With r2SCAN meta-GGA, we obtain for Ru [Fm-3m] (under a constant hydrostatic pressure of 8 GPa, in tension along [100], other stresses relaxed, stress and strain counted from the hydrostatic state) (remark: past the first instability in r2SCAN) a minimum acoustic wave modulus ρv_min² (10% strain in tension) of 127.5 GPa, a minimum acoustic wave modulus ρv_min² (12.5% strain in tension) of 120.0 GPa and a minimum acoustic wave modulus ρv_min² (20% strain in tension) of 48.8 GPa.
Calculations on tetragonal TiAl [P4/mmm, tetragonal] (L10 structure, in biaxial tension in (100), equal strains in the plane, free along its normal) with r2SCAN meta-GGA (remark: run without spin, though a magnetic state lies lower at the highest stress) yield an effective elastic constant of the slowest sound wave at a biaxial strain of 9% of 15.4 GPa.
With r2SCAN meta-GGA, we obtain for cubic SiC [F-43m, cubic] (in uniaxial strain normal to (100), lateral lattice held) (remark: past the first instability in r2SCAN) a minimum acoustic wave modulus ρv_min² (33% strain in tension) of -4.7 GPa.